Calculated properties

Nb-doped Σ5 (210)[001] symmetric tilt grain boundary of bcc Mo, one segregated atom for every 0.89 nm² of boundary by r2SCAN (remark: this method missed its lab check) -> minimum segregation energy over all sites, relative to a substitutional site in bulk Mo (negative if bound) -0.23 eV